rhombohedral Pd2PbSn3 (No. 160) (pair: Pb Sn) was studied in a learned potential, where its cost of the cheapest exchange of two atoms by a learned potential equals -0.14 eV and its height of the lowest other order in a small cell by a learned potential equals -12 meV per atom. Within a learned potential, rhombohedral KLiCd3S4 (No. 160) (pair: Cd Li) is found to have a cost of the cheapest exchange of two atoms by a learned potential of -0.02 eV and a height of the lowest other order in a small cell by a learned potential of -3 meV per atom.